Simulation summary

harmonic transition-state theory on optB88-vdW//rev-vdW-DF2 run on reaction Ti(Cp)* → Ti(cyclo[CCHCHCHCH])* + H* on Al-terminated Al3Ti(110) (remark: the same calculation in rev-vdW-DF2 missed its lab check on barriers) finished: log10 of the forward rate constant in s⁻¹ (200 °C) = -4.7, log10 of the forward rate constant in s⁻¹ (300 °C) = -1.8, log10 of the forward rate constant in s⁻¹ (400 °C) = 0.3, log10 of the backward rate constant in s⁻¹ (300 °C, per site at unit coverages) = 3.5
DD-RSH-CAM run on α-Si3N4 [P31c], interstitial Pt (remark: a lower state may be missing; a charge may not be stable; a further charge may be stable; the carriers may be the host's own; this method missed its lab check) finished: highest stable charge = 3 e
HSE06 on r2SCAN geometries run on In-Ga-Zn oxide (amorphous, 4:1:1 metal atomic ratio), O atom (bonded to 2 In and 1 Zn at 1.94 to 2.08 Å), pristine structure from quench run 2 (remark: such values missed their lab check; a learned potential made the glass) finished: quadrupole coupling C_Q of ¹⁷O = 5.19 MHz
transition-state theory on r2SCAN+rVV10 run on hydroxylated monoclinic ZrO2(-111), with 4.5 bridging OH per nm², carrying the product of MoCl5 → MoCl4* + Cl*, reaction MoCl4* + H2 → MoHCl3* + HCl, lateral cell area 1.33 nm², under 10 Pa of gas (remark: not checked against measurements; the precursor's own reaction is doubtful; the reference surface relaxed to a lower form; with estimated vibrations) finished: Arrhenius activation energy of desorption of the gaseous product (250 °C) = 0.32 eV, log10 of the prefactor of desorption of the gaseous product in s⁻¹ (250 °C) = 15.8, log10 of the rate constant of desorption of the gaseous product in s⁻¹ (250 °C) = 12.8
ωB97M-V//ωB97X-D3(BJ) run on gaseous PbF3⁺, cation of: lead trifluoride finished: ground-state spin multiplicity = 1
r2SCAN+rVV10//rev-vdW-DF2 run on atomic H adsorbed on Ru(0001) precovered with 0.6 cymene per nm², 1.59 nm² cell, cymene: p-cymene (remark: the same calculation in rev-vdW-DF2 missed its lab check on clean surfaces) finished: formation energy (against H2(g)) = -0.66 eV
ωB97M-V/C-PCM//B3LYP-D4 with no outer waters and a literature proton hydration energy run on aqueous half-reaction [Cu(S2O3)(H2O)3] + e⁻ ⇌ [Cu(S2O3)(H2O)3]⁻, ligand, in any protonation state: thiosulfate (remark: the same calculation in ωB97M-V/SMD missed its lab check) finished: standard reduction potential vs SHE = 0.66 V
harmonic transition-state theory on rev-vdW-DF2 run on the reaction Mo(acac)2* + H* → Mo(acac)* + Hacac* on Mo(321), Hacac: acetylacetone (enol), acac: acetylacetonate (remark: this method missed its lab check on barriers; a much lower path may exist; DFT didn't follow the whole path) finished: log10 of the forward rate constant in s⁻¹ (200 °C, per site at unit coverages) = -11.9, log10 of the forward rate constant in s⁻¹ (300 °C, per site at unit coverages) = -7.2, log10 of the forward rate constant in s⁻¹ (400 °C, per site at unit coverages) = -3.9, log10 of the backward rate constant in s⁻¹ (300 °C, per site at unit coverages) = -2.6
LC-ωPBE-D3(BJ)/SMD//B3LYP-D4 run on Si–Si backbond rupture by F⁻ in an aqueous medium at a Si(100) site modeled as SiHF-Si on an edge of a Si10 cage with H termination, associative pathway, 3 additional explicit waters, etchant concentration 1 mol/L (remark: this method missed its lab check) finished: Gibbs energy of the product complex relative to the separated reactants (25 °C) = -56.9 kJ/mol
rev-vdW-DF2 run on gaseous GaC8H18NO, the monomer of Ga2(C6H12NO)2(Me)4 (C6H12NO has SMILES CC([O-])=NC(C)(C)C), from the crystal with space group P-1, hypothetical packing copied from the Al analogue (remark: a free molecule has an imaginary mode) finished: dipole moment = 3.06 D
RPBE on rescaled r2SCAN geometries run on RuAl [Pm3̄m, No. 221], free-standing [111] nanowire (d = 0.44 nm), 6 atoms per unit cell, composition Al₃Ru₃, T = 300 K, transport along the wire axis (remark: not checked against measurements) finished: ballistic conductance = 1.98 G₀, ballistic conductance per cross-sectional area = 0.969 ×10¹⁵ S/m², ratio to the bulk's ballistic conductance per area = 0.717, ratio to the bulk's conductivity (at the same constant relaxation time) = 0.551, share of the ballistic conductance in the majority spin channel = 49 %
r2SCAN+rVV10 on r2SCAN geometries run on Cu [Fm3̄m, No. 225], brittle cleavage parallel to the (310) crystallographic plane, cleaved between atomic layers spaced 0.56 Å apart (remark: not checked against measurements) finished: relaxed work of separation (both faces together, in the 1×1 cell) = 4.40 J/m², rigid work of separation (both faces together, unrelaxed) = 4.53 J/m², peak traction (in rigid separation, estimated at r2SCAN's peak opening) = 24.7 GPa
RPBE//PBE0-D3(BJ) run on gas-phase reaction Mo(C6H6)(CO)3 → Mo(CO)3 + C6H6 (remark: not checked against measurements) finished: reaction enthalpy at 298 K = 171.9 kJ/mol
HSE06 on r2SCAN geometries run on amorphous phase of InGaZnO₄ (3 K/ps quench), Zn atom (bonded to 4 O; 3.69 Å from the defect) at an O vacancy (charge +2; the missing O was bonded to 2 In, 1 Ga and 1 Zn; nearest metals In at 2.4 Å, In at 2.5 Å, Zn at 2.5 Å, Ga at 2.9 Å and Ga at 3.4 Å) (remark: such values missed their lab check; a learned potential made the glass; the sign means little, as η is near 1) finished: quadrupole coupling C_Q of ⁶⁷Zn = -35.7 MHz
ωB97M-V//r2SCAN+rVV10 run on amorphous SiO2 with 4.1 OH per nm², reaction APTES → SiC9H23NO3(H)* (in which the surface's O-H bond parts, with what it took from the surface in brackets; APTES = (3-aminopropyl)triethoxysilane), 1.45 nm² cell (remark: not checked against measurements; one patch of a glass that a learned potential made; the slab has a lower form) finished: reaction energy (from the separated reactants to the adsorbed products) = -1.87 eV
DFT (r2SCAN) run on AlN [P63mc], inversion domain boundary of the type IDB* on (10-10) finished: expansion normal to the fault = 0.031 Å